Computed values

CuP<sub>10</sub> (P-1, No. 2), substitutional Ge on the P site (Ge<sub>P</sub>), 2i site, fractional coordinates 0.5, 0.63, 0.25, growth regime where this defect forms most readily
functional: r2SCAN+rVV10 with HSE06 band edges
defect formation energy E^f for a mid-gap Fermi level: 0.62 eV

Ba5V1.25Cr3.75O14 (C2/m), random alloy
functional: r2SCAN+U
remark: The cell didn't keep the structure that is given, since the atoms of one kind of site moved 0.09 Å together, so its values are those of a distorted form
avg. interatomic distance for bonded V–O pairs: 1.89 Å
avg. interatomic distance for bonded Cr–O pairs: 1.93 Å